S for Si in plane 2 (site 1, with 4 Si as neighbours) at a contact of amorphous Ti0.50Si0.50 on Si, sample 19 was studied in r²SCAN (our DFT code, on VASP's structure, k points: 4), where its segregation energy from the bulk equals -2.15 eV and its shift of the electron barrier equals -0.300 eV.

Within HSE06 (our DFT code), oxygen on Fe(110) at +8% strain is found to have a O adsorption energy at 1/4 ML of -3.90 eV and a change in work function at 1/4 ML of 0.76 eV.

Within HSE06 (VASP, on a learned potential's structure), Si hopping along Si⁴⁺-S(for O)-Si⁴⁺ in amorphous SiO2, model B (across 9: Si-O-Si 129°) at -3.9% strain is found to have an energy change in the hop of -0.250 eV.

Within kinetic Monte Carlo on r²SCAN (VASP), the O/Ti(0001) system after a total O₂ exposure of 100 L at T = 250 K is found to have an oxygen coverage of 0.78 ML.

oxygen on Ir(111) at -1.3% strain was studied in BEEF-vdW (VASP, free layers: 2, k points: 12, layers: 6, spin orbit: False), where its O adsorption energy at 1/4 ML equals -1.56 eV and its upright O vibration at 1/4 ML equals 493 cm⁻¹.

Within r²SCAN (VASP, relaxed, repeats: 2x1x1, spin orbit: False), the Si⁰ → Si²⁺ → O hop of Se in Si(001)/SiO₂ interface model B (entry 21, d_Si-Si = 2.35 Å, θ_Si-O-Si = 142°, strain ε = -1.5%) is found to have an energy change in the hop of 2.55 eV.

As substituting for Si in the amorphous Ti₀.₅₀(Si,Ge)0.50 film of a contact to Si₀.₅Ge₀.₅ (sample 2, site 3, 7 Ti and 2 Si neighbors) was studied in a tunnelling model on HSE06 + spin-orbit coupling, where its log10 of the contact resistivity in Ω cm² equals -8.96.

a Σ5(310) Cu grain boundary with O at interstitial sites 1, 2 and 3 was studied in r²SCAN (VASP, on a learned potential's structure, cutoff ev: 450, mesh ang: 32), where its segregation energy per defect equals -1.20 eV.

the reaction in which GeH(CH₃) inserts into the bond between H₃C and SiH₃ was studied in CCSD(T) at the basis limit, where its insertion barrier equals 74.94 kJ/mol, its reaction energy equals -147.58 kJ/mol and its singlet-triplet gap of the attacker equals 122.48 kJ/mol.

Within LDA (CP2K, on a learned potential's structure, f shell: True), Mo Σ7(123) GB + O_i (site 1) + C_i (site 3) is found to have a specific resistance of 1.514 fΩ m².

Within a tunnelling model on HSE06 + spin-orbit coupling, B at film void site 1 (neighbors Ti ×3, Ge ×5) in a-Ti₀.₅₀Ge₀.₅₀/Ge contact stack sample #2 is found to have a log10 of the contact resistivity in Ω cm² of -9.06.

Within DFT-HSE06, P diffusion hop via Si⁰–Si³⁺–O at the SiO₂/Si(110) interface (model E, entry 50, d(Si–Si) = 2.38 Å, ∠Si–O–Si = 145°) is found to have a formation energy relative to the atom in crystalline Si of 2.19 eV and an energy change in the hop of 1.26 eV.

a Σ13 coincidence site lattice boundary on the (134) plane in molybdenum was studied in r²SCAN (our DFT code, on a learned potential's structure, grain ang: 18, mesh ang: 45, relaxed ang: 13), where its boundary energy equals 1.93 J/m².

Within DFT-HSE06, Sn hopping along O-Si⁴⁺-O in amorphous SiO2, model E (around 32: Si-O-Si 120° and 133°) at +1.5% strain is found to have an energy change in the hop of 0.500 eV.

a Σ5(100) twist grain boundary in Cu with substitutional S at the compressed site was studied in r²SCAN (our DFT code, on a learned potential's structure), where its specific resistance equals 0.632 fΩ m².

interstitial S in the amorphous film of an a-Ti₀.₅₀(Si,Ge)0.50/Si₀.₅Ge₀.₅ contact (site 3, 3 Ti, 1 Ge and 3 Si neighbors, sample 10) was studied in DFT-r2SCAN, where its volume added by the dopant equals 6.19 Å³, its energy left once the dopant is taken out equals -0.0020 eV and its volume change left once the dopant is taken out, in size equals 0.32 Å³.

the As jump along Si(0)–Si(II)–O at a rough interface between Si(001) and SiO₂ (case 27, Si–Si distance 2.45 Å, Si–O–Si angle 142°) was studied in HSE06 (CP2K, on relaxed structures, spin orbit: False), where its migration barrier equals 2.11 eV.

Within HSE06 + spin-orbit coupling, the As-on-Si substitution with 3 Ti and 2 Si neighbours in the film of the a-Ti₀.₅₀Si₀.₅₀-on-Si contact (site 1, sample 7) is found to have a segregation energy from the bulk of -1.15 eV and a shift of the electron barrier of -0.06 eV.

Within DFT-r2SCAN, Sb for Si in plane 4 (site 6, with 4 Si as neighbours) at a contact of amorphous Ti0.50Si0.50 on Si, wide sample 6 is found to have a volume added by the dopant of 6.73 Å³, an energy left once the dopant is taken out of 0.00092 eV and a volume change left once the dopant is taken out, in size of 0.049 Å³.

Within DFT-r2SCAN, silicon contacted by amorphous Mo₀.₃₃Si₀.₆₇ (sample 3) with Sn in place of Si at site 1 of plane 3 (4 neighboring Si atoms) is found to have a volume added by the dopant of 5.97 Å³, an energy left once the dopant is taken out of 0.00052 eV and a volume change left once the dopant is taken out, in size of 0.14 Å³.

Within r²SCAN (VASP, relaxed), B for Si in plane 2 (site 2, with 4 Si as neighbours) at a contact of amorphous Ni0.50Si0.50 on Si, sample 3 is found to have a segregation energy from the bulk of -0.11 eV, a shift of the electron barrier of 0.303 eV and a volume added by the dopant of -13.1 Å³.

Within r²SCAN (VASP, relaxed, cells: 4, k points: 1), B for Si in plane 4 (site 2, with 4 Si as neighbours) at a contact of amorphous Ti0.50Si0.50 on Si, sample 10 is found to have a segregation energy from the bulk of -0.56 eV, a shift of the electron barrier of 0.849 eV and a volume added by the dopant of -10.8 Å³.

O2 on Nb(110) at +0.5% strain, with oxygen at 1/4 ML was studied in PET-MAD (a learned potential), where its O2 dissociation barrier equals 0.00 eV and its O2 dissociative adsorption energy equals -11.44 eV.

Within kinetic Monte Carlo on r²SCAN (VASP), oxygen on a monolayer of Pt on Ru(0001), after 30 L of O2 at 200 K is found to have an oxygen coverage of 0.00 ML.

Within HSE06 (CP2K, on relaxed structures), Sb hopping along Si⁰-Si²⁺-O at a Si(001)/SiO2 interface, model B (entry 62: Si-Si 2.35 Å, Si-O-Si 160°) is found to have a formation energy relative to the atom in crystalline Si of 3.06 eV.

Within kinetic Monte Carlo on r²SCAN (our DFT code), O on the Rh(111) surface under -2% strain following a 10 L O₂ exposure at 450 K is found to have an oxygen coverage of 0.24 ML.

the Si³⁺–Si³⁺–O jump of I in a-SiO₂ with one VO (entry 3, 2.32 Å Si–Si bond, 119° Si–O–Si angle) was studied in HSE06 (CP2K, on relaxed structures, auxiliary basis: admm-tz2p), where its formation energy relative to the atom in crystalline Si equals -2.01 eV.

Ga_Si at the a-Ti₀.₅₀Si₀.₅₀/Si contact (sample 14, plane 2, site 3, neighbours: 2 Ti, 4 Si) was studied in DFT-r2SCAN, where its volume added by the dopant equals 0.877 Å³, its energy left once the dopant is taken out equals 0.00045 eV and its volume change left once the dopant is taken out, in size equals 0.21 Å³.

Within r²SCAN (our DFT code, on a learned potential's structure, mesh ang: 32), the Σ13(320) Mo GB (variant 2) with C_i in cavity 1 plus C_i in cavity 2 is found to have a segregation energy per defect of -2.33 eV.

Within RPA (GPAW), oxygen on Ag(111) at +5% strain is found to have a O adsorption energy at 1/4 ML of -0.38 eV and a O adsorption energy from 1/4 to 1/2 ML of 0.49 eV.

silicon contacted by amorphous Ti₀.₅₀Si₀.₅₀ (sample 9) with Al in place of Si at site 4 of plane 4 (4 neighboring Si atoms) was studied in r²SCAN (our DFT code, unrelaxed), where its segregation energy from the bulk equals -0.97 eV and its shift of the electron barrier equals 0.602 eV.

Within DFT-HSE06, F hopping along Si¹⁺-O-Si⁴⁺ at a Si(110)/SiO2 interface, model C (across 10: Si-O-Si 135°) with charge -1 is found to have a migration barrier of 2.78 eV.